With r2SCAN+rVV10, we obtain for a 0°-aligned GaSe bilayer with one layer shifting laterally from AbbA BccB to AbbA CaaC registry (1 GPa pressure applied perpendicular to the layers, first letter is the lowest site, anion sites in capitals) (remark: this method missed its lab check) a domain wall width w_shear (FK model) of 3.58 nm.
With r2SCAN+rVV10, we obtain for a bilayer of WSiGeN4 (N-Ge-N-W-N-Si-N from the bottom) on WSiGeN4 (N-Si-N-W-N-Ge-N from the bottom) sliding from AbBcBbA BcCaCcB to AbBcBbA CaAbAaC stacking (sites lettered from the bottom, anions in capitals) (remark: this method missed its lab check) a domain wall width w_shear (FK model) of 6.50 nm.
With r2SCAN+rVV10, we obtain for a bilayer of BiTeCl (Cl-Bi-Te from the bottom) on BiTeCl (Te-Bi-Cl from the bottom) sliding from AbC AcB to AbC BaC stacking (registry given bottom first, anions in caps) (remark: this method missed its lab check) a domain wall width w_shear (FK model) of 2.65 nm.